{"formula": "orthorhombic Cr2H6Ti", "sg": "#71", "xc": "r2SCAN", "mean atomic volume [Å³/atom]": 6.8}
{"formula": "triclinic F5NNa3V", "sg": "#2", "xc": "r2SCAN+U", "mean atomic volume [Å³/atom]": 16.2}
{"formula": "Tl2CuF4", "sg": "P21/c", "xc": "r2SCAN", "mean atomic volume [Å³/atom]": 17.6}
{"formula": "Hf2SnO6", "sg": "Pbcn", "xc": "r2SCAN", "mean atomic volume [Å³/atom]": 12.1}